At the PBEsol level, La2O3 (P6/mmm) (-2% biaxial strain in the (0001) plane) shows a calculated smallest direct gap of 1.895 eV. In experiments on La2O3 (C-form, Ia-3), the optical gap is 5.6 eV (film, onset of strong absorption, UV absorption edge). At the r2SCAN level, D03 Cu3Al shows a density of 7.470 g/cm³, a mean distance to the nearest neighbour of 2.505 Å, a lattice constant a of 5.784 Å and a shortest distance from Cu to another atom of 2.505 Å. Measurements on it find a = 5.832 Å (Fe3Al type (D0_3)). At the PBE+D4 level, AlB3N4 (Imm2) (at 1.5 GPa) (remark: doubtful) shows an electron effective mass of 0.88 electron masses. According to PET-OMat-S (machine-learned potential), ordered Sc0.4In0.4Al0.2N (R3m) ((0001) in-plane biaxial strain of +2.4%) has a volume of 11.9 Å³ per atom. According to r2SCAN, ordered W0.5Mo0.5N (Imm2) (+1% uniaxial deformation along [100]) has a lattice constant a of 2.892 Å, a lattice constant b of 5.724 Å, a lattice constant c of 4.950 Å, a density of 12.48 g/cm³, a mean distance to the nearest neighbour of 2.165 Å and a shortest distance from Mo to its first shell of neighbours of 2.162 Å. According to PBEsol, SnSiO4 (Cmmm) (+1% biaxial strain in the (001) plane) has a lowest optical phonon at the zone centre (negative if imaginary) of 141.4 cm⁻¹, a mean electronic relative permittivity of 4.124 and a long-wavelength refractive index (mean over directions) of 2.031. According to r2SCAN, In2AlN2Sb (P3m1) has a density of 5.877 g/cm³, a mean distance to the nearest neighbour of 2.174 Å, a lattice constant a of 3.276 Å, a lattice constant c of 12.36 Å and a mean distance from the N site to its 4 nearest neighbours of 2.070 Å. According to PET-MAD-S 1.6 (machine-learned potential), a nanosheet of FePTe3 (in-plane uniaxial ε = +2%, ⊥ shortest lattice translation) has an energy relative to the unstrained cell of 3.011 meV/atom and a uniaxial stress, positive in tension of 1.276 N/m. According to r2SCAN, ordered WS1.5Se0.5 (Cm) ((100) in-plane biaxial strain of +2%) (remark: doubtful: it includes the strain energy of another functional's geometry) has an energy relative to the unstrained cell of 0.010 meV/atom. At the r2SCAN level, CSi11 (Pmm2) shows a density of 2.437 g/cm³, a mean distance to the nearest neighbour of 2.203 Å, a lattice constant a of 3.711 Å, a lattice constant b of 11.24 Å, a lattice constant c of 5.245 Å and a mean distance from the C site to its 4 nearest neighbours of 2.031 Å. According to HSE06@PBE, ordered W0.75Mo0.25O3 (P4) has a calculated band gap of 2.05 eV. At the GW (G0W0@PBE) level, YF3 (yttrium(III) fluoride) (Pm-3m) (input symmetry: R32, No. 155) shows a calculated smallest direct gap of 11.24 eV. According to rVV10, ordered Sn0.5Ge0.5Se (Pmc21) (-1.5% uniaxial deformation along [100]) has an energy relative to the unstrained cell of 0.829 meV/atom and a uniaxial stress, positive in tension of -0.658 GPa. According to PBE, In2PAs (P3m1) has an elastic constant C44 of 22.75 GPa, a Poisson's ratio (Hill average) of 0.282, a Vickers hardness (empirical estimate) of 4.096 GPa, a longitudinal speed of sound in a polycrystal of 4.256 km/s, a transverse speed of sound in a polycrystal of 2.346 km/s and an elastic Debye temperature of 255.5 K. According to LDA, a nanosheet of FeBr2 (iron dibromide) has a density of states within about 0.2 eV of the Fermi level of 0.840 states/eV per atom, a spin polarisation near the Fermi level of -99.98 % and a largest spin moment on one atom of 3.412 μB. According to GFN1-xTB (tight binding), ordered Si0.5Ge0.5 (P-6m2) (+1.6% uniaxial deformation along [11-20]) has a volume of 23.2 Å³ per atom.